First-principles data

With DFT-HSE06, we obtain for the V-for-Si substitution in the near-interface region of SiO₂ on polar-oriented 4H-SiC (1.3 Å into the 4H-SiC from interface 2, the C face, (000-1), of 4H-SiC against SiO2, at a site bonded to 4 C) (remark: one site in one model; this method missed its lab check) an isotropic V-51 hyperfine coupling of the atom with the most spin (charge state -1) of -122.0 MHz.